[MS-PBEl] RuIr₅ (Cmmm, no. 65), neutral Ru monovacancy, Ru-rich case, periodic cell with 36 atoms (remark: doubtful: it includes the strain energy of another functional's geometry): formation energy = 2.64 eV
[PBEsol] Zr₃Au₂In (P4/mmm, no. 123), neutral Zr monovacancy (next to 4 Au, 4 In and 4 Zr), 24-atom supercell, referenced to the pure elements (remark: doubtful): formation energy = 2.16 eV
[r2SCAN+SOC] TiPd4Al3 (R-3m), neutral Al-on-Ti antisite, 32-atom cell, from the pure elements (remark: doubtful: it includes the strain energy of another functional's geometry): formation energy = -0.40 eV
[r²SCAN] Ga5Al2As2Sb5 (P1), neutral Ga vacancy (site 2 of 5), 28-atom cell, from the pure elements: formation energy = 3.00 eV
[PBEsol] Rh2InP (Pmmn), neutral In vacancy, 32-atom cell, from the pure elements: formation energy = 2.61 eV
[r²SCAN] Al₄P₂AsSb (I4̄, no. 82), neutral As on the Sb site, 40-atom supercell, referenced to the pure elements: formation energy = -0.92 eV
[r2SCAN+D3(BJ)] Sr3MgAg8 (Cm), neutral Ag vacancy (site 2 of 4), 36-atom cell, from the pure elements (remark: doubtful: it includes the strain energy of another functional's geometry): formation energy = 0.98 eV
[rVV10] Ga₂SeS (R3̄m, no. 166), neutral S monovacancy, 32-atom supercell, referenced to the pure elements: formation energy = 3.13 eV
[vdW-DF3-opt2] LaAuSTe (Pbcm, no. 57), neutral interstitial Te, 32-atom supercell, referenced to the pure elements (remark: doubtful: it includes the strain energy of another functional's geometry): formation energy = 1.88 eV
[MACE-MPA-0 (machine-learned potential)] TaRhCoZn (I4̄m2, no. 119), neutral Ta monovacancy, 32-atom supercell, referenced to the pure elements: formation energy = 2.85 eV
[PBEsol] Ga₆AlP₅As₂ (Cm, no. 8), neutral As monovacancy (site 2 of 2), 42-atom supercell, referenced to the pure elements (remark: doubtful): formation energy = 3.30 eV
[PBEsol] Sn₂GeSi₉ (P1, no. 1), neutral Sn monovacancy (next to 4 Si), 24-atom supercell, referenced to the pure elements (remark: doubtful): formation energy = 2.81 eV
[r²SCAN] Ga₆As₅Sb (Pm, no. 6), neutral Cu interstitial defect, 48-atom supercell, referenced to the pure elements (remark: doubtful): formation energy = 1.92 eV
[HSE06] Sr₂CaSbBr₃ (P4/mmm, no. 123), neutral Ca on the Sr site, 28-atom supercell, referenced to the pure elements (remark: doubtful: it includes the strain energy of another functional's geometry): formation energy = 0.21 eV
[PBEsol] ZrAu₃ (Pmmn, no. 59), neutral Au monovacancy (site 1 of 2), Zr-rich case, periodic cell with 32 atoms: formation energy = 0.74 eV
[r²SCAN] KBiSe₂ (R3m, no. 160), neutral Se monovacancy (site 2 of 2), 28-atom supercell, referenced to the pure elements: formation energy = 2.41 eV
[PBEsol] La₂Ir₄Sn₃Ge (P4̄m2, no. 115), neutral interstitial Ir, 30-atom supercell, referenced to the pure elements: formation energy = 1.01 eV
[r²SCAN] AgVF₆ (C2/m, no. 12), neutral vanadium monovacancy, 32-atom supercell, referenced to the pure elements (remark: doubtful: it includes the strain energy of another functional's geometry): formation energy = 16.32 eV
[r2SCAN+D3(BJ)] Ti3In (Fm-3m), neutral In vacancy, 32-atom cell, Ti-rich (remark: doubtful: it includes the strain energy of another functional's geometry): formation energy = 2.47 eV
[LDA] Au₃Bi₅Sb (P31m, no. 157), neutral B interstitial defect, 27-atom supercell, referenced to the pure elements (remark: doubtful: it includes the strain energy of another functional's geometry): formation energy = 1.80 eV
[HSE06] Pt2PdAl (P4/mbm), neutral Pt-on-Pd antisite, 32-atom cell, from the pure elements (remark: doubtful: it includes the strain energy of another functional's geometry): formation energy = 0.06 eV
[PBEsol] Mg₄AlSn (P4/mmm, no. 123), neutral Sn monovacancy, 24-atom supercell, referenced to the pure elements: formation energy = 1.75 eV
[r2SCAN+rVV10] TaCo₈ (I4/mmm, no. 139), neutral Co monovacancy (next to 10 Co and 2 Ta), Ta-rich case, periodic cell with 27 atoms (remark: doubtful: it includes the strain energy of another functional's geometry): formation energy = 1.57 eV
[PBEsol] CuTl₂PbN₆O₁₂ (Fmmm, no. 69), neutral Cu on the Tl site, 44-atom supercell, referenced to the pure elements: formation energy = 1.83 eV